Computed values

TiMnSi2 (space group P21, No. 4), +1% uniaxial strain along [001], other dimensions held by DFT (PBEsol) → average distance from each atom to its closest neighbor 2.369 Å, smallest first-neighbour distance of manganese 2.268 Å, maximum distance from Mn to its first-shell neighbors 2.268 Å
ReMoTe4, sheet by DFT (PBEsol) → average distance from each atom to its closest neighbor 2.680 Å, distance between the outermost atomic planes 4.029 Å, lattice parameter a 3.356 Å, cell length b 6.177 Å, Re-site bond length averaged over the 6 nearest neighbours 2.695 Å
kappa-alumina, +2.4% biaxial strain in the (010) plane, other dimensions held by r2SCAN meta-GGA → average distance from each atom to its closest neighbor 1.818 Å, smallest first-neighbour distance of aluminum 1.764 Å, maximum distance from Al to its first-shell neighbors 2.304 Å
ordered ZrS1.5Se0.5 (space group P3m1, No. 156), on the lattice of Mo2S3Se by PBE+D3(BJ) → average distance from each atom to its closest neighbor 2.509 Å, Zr-site bond length averaged over the 6 nearest neighbours 2.529 Å
ordered InSb0.25As0.75 (space group P-43m, No. 215), +3.38% shear strain between [110] and [001] by DFT (PBEsol) → average distance from each atom to its closest neighbor 2.663 Å, smallest first-neighbour distance of indium 2.645 Å, maximum distance from In to its first-shell neighbors 2.787 Å
W2CoAl5 (space group P4/mmm), +1.5% uniaxial strain along [100], other dimensions held by DFT (PBEsol) → average distance from each atom to its closest neighbor 2.662 Å, smallest first-neighbour distance of tungsten 2.662 Å, maximum distance from W to its first-shell neighbors 2.861 Å
Zr2VC (space group P63/mmc, No. 194), on the lattice of Zr2AlC by DFT (PBEsol) → average distance from each atom to its closest neighbor 2.484 Å, V-site bond length averaged over the 12 nearest neighbours 3.139 Å
SnCSi6 (space group P-42m), +2.25% uniaxial strain along [001], other dimensions held by DFT (PBE) → average distance from each atom to its closest neighbor 2.194 Å, smallest first-neighbour distance of carbon 2.046 Å, maximum distance from C to its first-shell neighbors 2.046 Å
YScV2Si4S4 (space group I4mm, No. 107), +2.4% biaxial strain in the (001) plane, other dimensions held by r2SCAN meta-GGA → average distance from each atom to its closest neighbor 2.599 Å, smallest first-neighbour distance of silicon 2.508 Å, maximum distance from Si to its first-shell neighbors 2.648 Å
matlockite-type calcium hydride bromide, +2% biaxial strain in the (001) plane, other dimensions held by PBE+D3(BJ) → average distance from each atom to its closest neighbor 2.563 Å, smallest first-neighbour distance of calcium 2.322 Å, maximum distance from Ca to its first-shell neighbors 2.322 Å
ordered Zr0.5Ti0.5O2 (space group C2, No. 5), on the lattice of ZrSnO4 by DFT (PBEsol) → average distance from each atom to its closest neighbor 1.864 Å, Ti-site bond length averaged over the 4 nearest neighbours 1.808 Å
RbZnF3 (rubidium zinc fluoride) (space group Pm-3m, No. 221), on the lattice of RbNiF3 by DFT-LDA → average distance from each atom to its closest neighbor 2.141 Å, Zn-site bond length averaged over the 6 nearest neighbours 1.978 Å
CoNiCu2 (space group P4mm, No. 99), -3.6% biaxial strain in the (001) plane, other dimensions held by DFT-LDA → average distance from each atom to its closest neighbor 2.354 Å, smallest first-neighbour distance of copper 2.359 Å, maximum distance from Cu to its first-shell neighbors 2.450 Å
Ru4Ge3C (space group R3, No. 146), +1.5% uniaxial strain along [0001], other dimensions held by DFT (PBE) → average distance from each atom to its closest neighbor 2.197 Å, smallest first-neighbour distance of carbon 2.050 Å, maximum distance from C to its first-shell neighbors 2.135 Å
ordered MgGe0.5Si0.5O3 (space group R3, No. 146), +2% biaxial strain in the (0001) plane, other dimensions held by DFT (PBEsol) → average distance from each atom to its closest neighbor 1.876 Å, smallest first-neighbour distance of silicon 1.797 Å, maximum distance from Si to its first-shell neighbors 1.862 Å
RbSbF6 (rubidium hexafluoroantimonate) (space group R-3, No. 148), on the lattice of CsSbF6 by DFT (PBEsol) → average distance from each atom to its closest neighbor 2.055 Å, Rb-site bond length averaged over the 12 nearest neighbours 3.179 Å
SnSeTe, 2D sheet by DFT (PBEsol) → average distance from each atom to its closest neighbor 2.836 Å, distance between the outermost atomic planes 3.951 Å, lattice parameter a 3.707 Å, cell length b 6.752 Å, Sn-site bond length averaged over the 8 nearest neighbours 3.085 Å
NaLaTi2O6 (sodium lanthanum titanate) (space group Cmmm, No. 65), on the lattice of NaLaHf2O6 by DFT (PBE) → average distance from each atom to its closest neighbor 2.200 Å, Ti-site bond length averaged over the 6 nearest neighbours 2.048 Å
Hf2CoPt3Si4 (space group C222, No. 21), on the lattice of Hf2CoNi3Si4 by DFT (PBE) → average distance from each atom to its closest neighbor 2.335 Å, Pt-site bond length averaged over the 4 nearest neighbours 2.350 Å
CeZrNi4 (space group F-43m, No. 216), +3% uniaxial strain along [111], other dimensions held by DFT (PBEsol) → average distance from each atom to its closest neighbor 2.612 Å, smallest first-neighbour distance of cerium 2.898 Å, maximum distance from Ce to its first-shell neighbors 3.073 Å
HfTiC2 (space group C2/m), +3.6% biaxial strain in the (100) plane, other dimensions held by r2SCAN meta-GGA → average distance from each atom to its closest neighbor 2.254 Å, smallest first-neighbour distance of carbon 2.222 Å, maximum distance from C to its first-shell neighbors 2.378 Å
ordered ScGa0.5Al0.5O3 (space group R3, No. 146), on the lattice of Sc2InAlO6 by DFT (PBE) → average distance from each atom to its closest neighbor 1.986 Å, Ga-site bond length averaged over the 6 nearest neighbours 2.127 Å
YLuO3 (space group P-3m1, No. 164), on the lattice of LaLuO3 by DFT (PBE) → average distance from each atom to its closest neighbor 2.334 Å, Y-site bond length averaged over the 7 nearest neighbours 2.450 Å
BaAuAs (space group P63/mmc, No. 194), on the lattice of BaAgAs by DFT (PBEsol) → average distance from each atom to its closest neighbor 2.912 Å, Au-site bond length averaged over the 3 nearest neighbours 2.640 Å